| compound | space group | case | method | mean nearest-neighbour distance [Å] | film thickness measured between the outermost atomic centers [Å] | smallest interatomic separation [Å] |
|---|---|---|---|---|---|---|
| Br4Cl2HfIn2 | C2/m, #12 | (001) facet, 11.9 Å film | hybrid DFT (HSE06) | 2.706 | 9.966 | 2.389 |